PBE0-D3(BJ)//ωB97X-D3(BJ) predicts that gaseous LaCp2⁻ (singlet, anion of: bis(cyclopentadienyl)lanthanum) (remark: a ground state's spin is unsure) has a S–T gap E_triplet − E_singlet (without ZPVE) of 0.02 eV.
r2SCAN-D4//ωB97X-D3(BJ) gives gaseous Mo(PhEt)(CO)2 (name: dicarbonyl(ethylbenzene)molybdenum) a S–T gap E_triplet − E_singlet (without ZPVE) of 0.35 eV.
ωB97M-V//ωB97X-D3(BJ) gives gaseous TaOCl (name: chlorooxotantalum) (remark: a ground state's spin is unsure; spin-contaminated; lacks the spin-orbit correction) a S–T gap E_triplet − E_singlet (without ZPVE) of 0.08 eV.
PBE0-D3(BJ)//ωB97X-D3(BJ) gives gaseous Fe(CO)(NO)⁻ (singlet, anion of: carbonyl(nitrosyl)iron) (remark: the triplet is spin-contaminated, so the true gap may differ much) a S–T gap E_triplet − E_singlet (without ZPVE) of 0.35 eV.